Simulation summary

Tl2RuCl2Br4 (C2/m), (001) surface, 11.7 Å film
functional: HSE06 hybrid DFT
remark: doubtful: it includes the strain energy of another functional's geometry
specific surface energy: 0.04 J/m²

Ru2PtCuAl2 (P4/mmm), (110) surface, 4.3 Å film
functional: r²SCAN+rVV10+SOC
remark: doubtful: it includes the strain energy of another functional's geometry
specific surface energy: 2.19 J/m²

Hf4CN3 (P-3m1), (10-10) surface, 10.9 Å film
functional: r²SCAN+D3(BJ)-ATM
specific surface energy: 2.67 J/m²

CdTlSbBr6 (P312, trigonal), (11-20)-oriented surface, 14.3 Å film
functional: r2SCAN meta-GGA
specific surface energy: 0.12 J/m²

Sc2Ag2SnS6 (C2/m), (010) surface, 11.2 Å film
functional: r2SCAN meta-GGA
specific surface energy: 0.80 J/m²

GaPtV (I4mm, tetragonal), (110)-oriented surface, 5.9 Å film
functional: HSEsol
remark: doubtful: it includes the strain energy of another functional's geometry
specific surface energy: 2.10 J/m²

AuNaO2 (Cmcm, orthorhombic), (100)-oriented surface, 9.0 Å film
functional: HISS
remark: doubtful: it includes the strain energy of another functional's geometry
specific surface energy: 0.21 J/m²

CoCsF3 (P6_3/mmc, hexagonal), (11-20)-oriented surface, 6.2 Å film
functional: r2SCAN meta-GGA
specific surface energy: 0.20 J/m²

Ga10PdSr2 (I4/mmm, tetragonal), (101)-oriented surface, 8.6 Å film
functional: PET-OMAD-S (machine-learned potential)
specific surface energy: 0.79 J/m²

SnSc2N (R-3m, rhombohedral), (11-20)-oriented surface, 4.9 Å film
functional: HSE06 hybrid DFT
remark: doubtful: it includes the strain energy of another functional's geometry
specific surface energy: 1.54 J/m²

ScZrN2 (P4/mmm), (110) surface, 6.8 Å film
functional: r²SCAN+SOC
specific surface energy: 1.53 J/m²

Ag4Au (I4/mmm, tetragonal), (110)-oriented surface, 4.1 Å film
functional: DFT-LDA
remark: doubtful: it includes the strain energy of another functional's geometry
specific surface energy: 1.57 J/m²